Within r2SCAN meta-GGA, AuTl2 (space group I4/mcm) is found to have a magnetic moment per atom of 0.00 μB/atom.
Tl₂LuYTe₄ (space group I4̄2m) was studied in r2SCAN+rVV10, where its ΔHf equals -0.98 eV per atom.
Rb₂ZrBr₆ (space group I4/m) was studied in GW (G0W0@r2SCAN), where its computed band gap equals 5.13 eV.
Within r2SCAN+D4, PBrCl2 (space group Pnma) is found to have a mean atomic volume of 29.7 Å^3/atom.
Within r2SCAN meta-GGA, LuNiP (space group I4₁md) is found to have a ΔHf of -1.28 eV per atom.
CsCrCl₃ (space group Cmcm) was studied in HSE06 hybrid DFT, where its magnetic moment per atom equals 0.00 μB/atom.
Within rev-vdW-DF2, PbLuCuSe₃ (space group Cmcm) is found to have a mean atomic volume of 23.3 Å^3/atom.
Mn2CoAsN (space group I4/mcm) was studied in r2SCAN meta-GGA, where its ΔHf equals -0.27 eV per atom.
VOsSb (space group F4̄3m) was studied in r2SCAN+rVV10, where its magnetic moment per atom equals 0.00 μB/atom.
Within r2SCAN+U, K₂CoMnF₆ (space group P4/mmm) is found to have a mean atomic volume of 14.1 Å^3/atom.
HfNi₃H₄ (space group P6₃mc) was studied in r2SCAN meta-GGA, where its ΔHf equals -0.23 eV per atom.
Within r2SCAN meta-GGA, Mn₂NiPdAs₂ (space group P4/nmm) is found to have a magnetic moment per atom of 1.35 μB/atom.
CaMg2Zn3P4 (space group P-3m1) was studied in r2SCANh, where its mean atomic volume equals 18.7 Å^3/atom.
high-temperature BaGeO₃ was studied in HSE06 hybrid DFT, where its computed Eg^dir equals 5.58 eV and its ρ equals 4.98 g/cc. Experimentally, BaGeO3 (hexagonal) has a density of 4.73 g/cm³.
MnFeO₃ (space group Pnma) was studied in r2SCAN meta-GGA, where its mean atomic volume equals 11.1 Å^3/atom.
KCuTe (space group P63/mmc) (gap: HSE06, wavelength: 589, thickness: 500) was studied in r2SCAN with spin-orbit coupling, by independent particles and with the shift to HSE06's gap, where its polarization anisotropy of the absorption onset with spin-orbit coupling equals 1.86 eV, its upper limit of solar power conversion efficiency (PCE) for a 500 nm film with SOC included equals 28.4 % and its electronic part of the relative permittivity at the IPA level with spin-orbit effects equals 6.14.
Within r2SCAN meta-GGA, Na₃Co₃Ge₂O₁₀ (space group Cm) (no spin) is found to have a ΔHf of -1.73 eV per atom.
Within DFT (PBE), Y8Th3Co6Cd2 (space group Cm) is found to have a computed band gap of 0.00 eV.
Within r2SCAN+rVV10, demicheleite-(Cl) (BiSCl) (space group Pnma) is found to have a magnetic moment per atom of 0.00 μB/atom.
Within r2SCAN meta-GGA, NiMn₃Se₄ (space group Pmn2₁) is found to have a ρ of 4.71 g/cc and a cohesion energy of 3.79 eV per atom.
Within r2SCAN+rVV10, Ag₃I₂Br (space group Pmmm) is found to have a ΔHf of -0.31 eV per atom.
W₃Ru₄B₃ (space group P6₃mc) was studied in r2SCAN meta-GGA, where its ΔHf equals -0.23 eV per atom.
RaThBr₆ (space group P1̄) was studied in r2SCAN+rVV10, where its ρ equals 5.97 g/cc, its ΔE vs. competing phases equals -6 meV per atom and its cohesion energy equals 4.30 eV per atom.
Within r2SCAN meta-GGA, LuHfPt₂Pb (space group P4₂/mnm) is found to have a mean atomic volume of 20.3 Å^3/atom.